Simulation summary

Compound & Space group & Case & Functional & Remark & Result \\
\hline
Ti4BN2 & C2/m & (001) surface & DFT (r2SCAN) & - & work function 3.37 eV \\
Bi$_{4}$O$_{4}$Se$_{3}$ & Amm2, No. 38 & - & DFT (r2SCAN) & - & density 8.65 g/cm³; energy above competing phases 49 meV/atom; cohesive energy 3.46 eV/atom \\
V3CrIr4 & P4/mmm & (201) surface & DFT (r2SCAN) & - & surface energy 2.33 J/m2 \\
Sc$_{3}$GaO$_{6}$ & Ia$\bar{3}$, No. 206 & - & G0W0 from r²SCAN & - & theoretical band gap by G0W0 5.00 eV \\
HfZr3Mo8O32 & C2 & - & r²SCANh & - & net magnetic moment 0.00 μB/atom \\
La$_{3}$Sn$_{4}$ & Cmcm, No. 63 & (001) face & DFT-PBEsol & - & work function 3.72 eV \\
SiPN$_{3}$ & Cc, No. 9 & (11$\bar{1}$) face & DFT (r2SCAN) & may be polar & surface energy 2.01 J/m2 \\
CsNi(SCN)$_{3}$ & P2$_{1}$/c, No. 14 & - & hybrid DFT (HSE06) & - & theoretical band gap 3.40 eV \\
Ni2SiAs & Pbca & interstitial C & DFT (r2SCAN) & - & binding energy of one added C atom -2.75 eV; volume that one added C atom takes up 7.8 Å³; change of the cell's net moment with one C atom added 0.00 μB \\
NaNi$_{2}$Al$_{9}$ & P6/mmm, No. 191 & - & DFT (r2SCAN) & - & density 3.08 g/cm³; energy above competing phases -25 meV/atom; cohesive energy 3.86 eV/atom; states at Fermi level 0.23 per eV per atom \\
Y$_{5}$V$_{2}$O$_{12}$ & P$\bar{1}$, No. 2 & - & r²SCAN+U & - & bulk modulus 159 GPa \\
CsCu(SO$_{4}$)$_{2}$ & C2/m, No. 12 & - & r²SCAN+U & - & theoretical least direct gap 0.79 eV \\
Cd$_{2}$Al$_{2}$S$_{5}$ & R3m, No. 160 & - & hybrid DFT (HSE06) & - & theoretical band gap 2.12 eV \\
Tl$_{6}$PbI$_{8}$ & Fm$\bar{3}$m, No. 225 & - & r²SCAN+rVV10 & - & volume 44.5 Å³/atom \\
La4Ti5Si4O22 & C2/m & - & r²SCAN+U & - & density 4.89 g/cm³; energy above competing phases -17 meV/atom \\
cubic double perovskite barium zinc tungstate & - & - & hybrid DFT (HSE06) & - & theoretical band gap 4.51 eV \\
Ir2NbAl & Fm-3m & - & DFT (r2SCAN) & - & volume 15.3 Å³/atom \\
Cd5Se4S & P3m1 & - & DFT (r2SCAN) & - & bulk modulus 53 GPa \\
hafnium digermanide (HfGe$_{2}$) & Cmcm, No. 63 & (010) face & r²SCAN+rVV10 & - & surface energy 1.54 J/m2 \\
VFeAs2 & Pmc21 & - & DFT (r2SCAN) & - & theoretical band gap 0.00 eV \\
ZrMnRh$_{2}$ & P4/mmm, No. 123 & - & DFT (r2SCAN) & - & shear modulus 75 GPa; Young's modulus 198 GPa \\
CuZn7Ni8O16 & C2/m & - & hybrid DFT (HSE06) & - & largest atomic moment 1.70 μB; magnetisation 0.00 T \\
La$_{5}$Bi$_{3}$ & P6$_{3}$/mcm, No. 193 & - & r²SCAN+rVV10 & - & elongation of the equilibrium shape 1; flatness of the equilibrium shape 1.083; share of the equilibrium shape on its main form of face 33 %; mean surface energy of the equilibrium shape 0.92 J/m²; formation energy of a 5 nm particle -0.769 eV per atom; sphericity of the equilibrium shape 0.96 \\
BaAu2Bi2 & P21/m & (11-2) surface & r²SCAN+rVV10 & - & work function 3.79 eV \\